Computed values

Task: estimate the r²SCAN-D4//ωB97X-D3(BJ) result for the gas-phase dissociative ionization e⁻ + BH3(NCMe) → BH3 + MeCN⁺ + 2 e⁻ (NCMe: acetonitrile) (remark: not checked against measurements).
Answer: thermochemical threshold at 0 K 12.72 eV

Q: What does B2GP-PLYP-D3(BJ)//ωB97X-D3(BJ) give for the gas-phase dissociative ionization e⁻ + GeH3(SiMe3) → GeH2(SiMe3)⁺ + H + 2 e⁻ (remark: not checked against measurements)?
A: The thermochemical threshold at 0 K is 10.23 eV.